First-principles data

hafnium tungsten oxide HfWO₅ in Pm, no. 6, biaxially strained by +1.5% in the (100) plane by WC (remark: doubtful: the gap is so narrow that the bands may be crossed or inverted) => theoretical min. direct gap 0.320 eV
spinel Al₂CdO₄ by PBE0@PBE => theoretical min. direct gap 4.933 eV
Zn3P2 in Ia-3 by r2SCAN+D4+SOC => theoretical min. direct gap 0.607 eV [measured: Zn3P2 (P42/nmc): band gap = 1.5 eV (300 K, direct)]
hafnium sulfide HfS₂ in I-42d, no. 122 by DFT-LDA => theoretical min. direct gap 2.058 eV